With SCC-DFTB+LJ (tight binding), we obtain for C32H22O2 [P2_1/c] (at 2 GPa) (remark: doubtful) a hole mass (harmonic mean over directions) of 3.368 m_e. Calculations on Zr2Co3NiSi4 [P-4m2] with GGA-PBEsol yield a shear modulus (Hill average) of 106.4 GPa, a Young's modulus (Hill average) of 269.1 GPa, an elastic constant C11 of 299.5 GPa, an elastic constant C12 of 108.5 GPa, an elastic constant C13 of 142.5 GPa and an elastic constant C33 of 333.5 GPa. Calculations on Pd5Ni4 [Immm] (-1% uniaxial strain along [100]) with r²SCAN yield a density of states within about 0.2 eV of the Fermi level of 0.930 states/eV per atom, a spin polarisation near the Fermi level of -69.91 %, a largest spin moment on one atom of 1.004 μB, an energy relative to the unstrained cell of 0.752 meV/atom and a uniaxial stress, positive in tension of -1.599 GPa. Calculations on vacancy-ordered double perovskite potassium hexabromoosmate (+2% uniaxial strain along [111]) with r²SCAN yield a lattice constant a of 10.38 Å, a density of 4.436 g/cm³, a mean distance to the nearest neighbour of 2.748 Å, a shortest distance from Os to its first shell of neighbours of 2.492 Å, a longest distance from Os to its first shell of neighbours of 2.492 Å and a mean transverse strain of -0.432 %. When unstrained K2OsBr6 (K2PtCl6 type (J1_1), Fm-3m) is measured, a = 10.32 Å. With AM05, we obtain for Hf2ZrPbO8 [P-42m] a hole mass (harmonic mean over directions) of 1.599 m_e and a median energy of the optical transitions of 7.544 eV. Calculations on Mn4Fe3Ni [Fmmm] with GGA-PBEsol yield a formation energy of 0.1 eV per atom. With rVV10, we obtain for tin selenide (SnSe) [P2_1/m] (-3% uniaxial strain along [100], other dimensions held) (remark: doubtful: the gap is so narrow that the bands may be inverted) a hole mass (harmonic mean over directions) of 0.095 m_e. When unstrained SnSe (orthorhombic, Pnma) is measured, the hole mass is 0.15 m_e (density-of-states). Calculations on C12H10Cl2HgN2O4 [P-1] with HSE06+D3 yield a longest distance from N to its first shell of neighbours of 1.333 Å.